* Mn in place of Al or Ga at the interface of Al0.5Ga0.5As on GaAs(001), 1.56×10¹⁴ per cm²: r2SCAN meta-GGA segregation energy (from the interior of GaAs) 0.02 eV, segregation energy (from the interior of Al0.5Ga0.5As) -0.04 eV, partition energy (inside Al0.5Ga0.5As less inside GaAs) 0.06 eV
* GaAs0.0625P0.375Sb0.5625/InP interface, (110) orientation, at the in-plane lattice constant of InP: HSE06 with spin–orbit coupling electron barrier from the first layer into the second -0.299 eV, hole barrier from the first layer into the second 0.792 eV, calculated first layer's gap 0.892 eV, calculated second layer's gap 1.384 eV
* trigonal HfTe2 (0001) covered by NaCl-type NdS (100): r2SCAN+rVV10 work of separation 0.82 J/m², shortest distance across 3.24 Å, contact potential -2.43 eV
* tetragonal AlInAs2 (001) [zincblende (100)] covered by tetragonal Ba4Sb2O (001): r2SCAN+rVV10 work of separation 0.85 J/m², shortest distance across 2.82 Å, interface dipole -1.06 eV
* CsCl-type TlCl (100) covered by hexagonal Dy (10-10): r2SCAN+rVV10 (remark: this method failed a lab check: work of separation) work of separation 1.61 J/m²
* Al(111) on ZrO2(001) (baddeleyite structure): r2SCAN+rVV10 with HSE06 band edges electron barrier 0.87 eV [lab value: Al on ZrO2: Schottky barrier for electrons 2.7 eV (ALD film on (100) Si, internal photoemission)]
* Ta/amorphous ZrO2 interface: r2SCAN with HSE06 band edges (remark: a learned potential made the glass; doubtful) hole barrier 3.948 eV
* MoSSe monolayer (S side down) in contact with Hf (10-10): r2SCAN+rVV10 with HSE06 band edges (remark: the sheet didn't stay whole; this method failed a lab check: a barrier's change between two contacts, against spectra) electron barrier 1.213 eV, hole barrier 0.734 eV